Ti4VC5 (R-3m) was studied in DFT-r2SCAN, where its magnetic moment equals 0.00 μB per atom. PdBi4 (P4/mmm) was studied in r2SCAN+rVV10, where its magnetic moment equals 0.00 μB per atom. BiScTe<sub>3</sub> (No. 62) was studied in HSE06+D3, where its magnetic moment equals 0.00 μB per atom. CsRb2Fe8Te8 (Immm) was studied in DFT-r2SCAN, where its magnetic moment equals 0.00 μB per atom.